{"formula": "bare TiN(100) slab", "case": "reaction [C4H11Si]* + Ru(tmm)(CO)3 → [C4H11Si]Ru(tmm)(CO)2* + CO (Ru(tmm)(CO)3 = tricarbonyl(trimethylenemethane)ruthenium) at a full inhibitor layer of butylsilane (bound by SiH3(nBu) → SiC4H11* + ½ H2; 5.6 per nm²), 10 Pa gas pressure, 1.78 nm² cell", "xc": "transition-state theory on optB88-vdW//r2SCAN+rVV10", "remark": "not checked against measurements; from a constrained structure, not a true saddle; its electronic state is in doubt; other bonds change too; the final products' energy is unknown; with estimated vibrations", "common logarithm of the net per-site reaction rate in s⁻¹ at 150 °C, competition from other reactions ignored": -79.2, "common logarithm of the net per-site reaction rate in s⁻¹ at 250 °C, competition from other reactions ignored": -64.5, "common logarithm of the net per-site reaction rate in s⁻¹ at 350 °C, competition from other reactions ignored": -54.5}
{"formula": "clean W(110)", "case": "reaction [C8H17O3P]H* + Hf(NMe2)4 → [C8H17O3P]Hf(NMe2)3* + HNMe2 (Hf(NMe2)4 = tetrakis(dimethylamido)hafnium) at a full inhibitor layer of octylphosphonic acid (bound by OctPO3H2 → PC8H18O3* + ½ H2; 5.4 per nm²), less one molecule per cell,, 10 Pa gas pressure, 1.48 nm² cell", "xc": "transition-state theory on r2SCAN+rVV10", "remark": "not checked against measurements; from a constrained structure, not a true saddle; the final products' energy is unknown; the reference layer relaxed to a lower form; with estimated vibrations", "common logarithm of the net per-site reaction rate in s⁻¹ at 150 °C, competition from other reactions ignored": -66.1, "common logarithm of the net per-site reaction rate in s⁻¹ at 250 °C, competition from other reactions ignored": -54.8, "common logarithm of the net per-site reaction rate in s⁻¹ at 350 °C, competition from other reactions ignored": -47.0}
{"formula": "alpha-cristobalite SiO2(101) with 4.9 surface hydroxyls per nm² present as single silanols", "case": "reaction Mo(CO)6 → Mo(CO)5* + CO, 1.63 nm² supercell", "xc": "r2SCAN+rVV10", "remark": "this method missed its lab check on barriers", "barrier height measured from the adsorbed state [eV]": 1.31, "ETS relative to the separated reactants [eV]": 0.76}
{"formula": "a-HfO2 slab with 6.7 surface OH per nm²", "case": "reaction O-[C3H9Si]* + Hf(OiPr)4 → O-Hf(OiPr)3* + [C3H9Si]OiPr (Hf(OiPr)4 = tetraisopropoxohafnium) at a full inhibitor layer of (dimethylamino)trimethylsilane (bound by SiMe3(NMe2) + H* → SiC3H9* + C2H7N; 2.5 per nm²), 10 Pa gas pressure, 1.19 nm² cell", "xc": "transition-state theory on HSE06-D3(BJ)//r2SCAN+rVV10", "remark": "not checked against measurements; crowded by its periodic images; one patch of a glass that a learned potential made; with estimated vibrations", "common logarithm of the net per-site reaction rate in s⁻¹ at 150 °C, competition from other reactions ignored": -11.2, "common logarithm of the net per-site reaction rate in s⁻¹ at 250 °C, competition from other reactions ignored": -10.6, "common logarithm of the net per-site reaction rate in s⁻¹ at 350 °C, competition from other reactions ignored": -10.1}
{"formula": "clean Cu(111)", "case": "reaction Ru(EtCp)2 → Ru(EtCp)* + EtCp* (Ru(EtCp)2 = bis(ethylcyclopentadienyl)ruthenium) at a full inhibitor layer of butanoic acid (bound by nPrCOOH → C4H7O2* + ½ H2; 6.1 per nm²), 1.48 nm² supercell", "xc": "rev-vdW-DF2//r2SCAN+rVV10", "remark": "not checked against measurements; a surface atom is drawn up, over an unknown barrier; from a constrained structure, not a true saddle; the inhibitors move aside, over an unknown barrier", "ETS relative to the separated reactants [eV]": 3.78, "barrier height measured from the adsorbed state [eV]": 4.23}
{"formula": "Ru(0001)-(1×1)-H with H in fcc sites", "case": "methoxo(methyl)bis(methylcyclopentadienyl)hafnium adsorbed, 10 Pa gas pressure, 1.01 nm² cell", "xc": "transition-state theory on optB88-vdW//r2SCAN+rVV10", "remark": "not checked against measurements; another reaction may be faster; crowded by its periodic images", "log10 θeq of the intact molecule at 250 °C, neglecting reactions": -5.8}